Simulation summary

| Formula | Symmetry | System | Functional | Result |
|---|---|---|---|---|
| chromium titanium sulfide (CrTi2S6) | No. 12 | (20-1) surface plane, terminated by 3 S, with CrTi2 beneath | r²SCAN+rVV10 | work function 6.6 eV |
| PKU-5 (Al4B6O15) | - | interstitial Al | HSE | transition level above valence band (-2/-3) 7.09 eV; transition level below conduction band (-2/-3) 0.67 eV |